DFT results

## CaCuOTe (P4/nmm)
PBEsol results
cell volume per atom: 22.1 Å³/atom

## Au₃InSn₃Bi (Pmmm)
r²SCAN results
cell volume per atom: 25.1 Å³/atom

## CrNiPd₆ (P4/mmm)
PBEsol results
remark: not the ground state; doubtful
cell volume per atom: 13.8 Å³/atom

## La₂Se₂HF (P6̄m2)
BLYP results
cell volume per atom: 22.0 Å³/atom

## Ga₂GeN (P6₃/mmc), under 9 GPa pressure
r²SCAN results
cell volume per atom: 12.9 Å³/atom

## SrVF6 (R-3m)
PBEsol results
cell volume per atom: 12.6 Å³/atom

## PbCdSe₂ (P3m1)
rSCAN results
cell volume per atom: 33.6 Å³/atom

## PbCu₂GeO₄ (I222)
r²SCAN results
cell volume per atom: 13.1 Å³/atom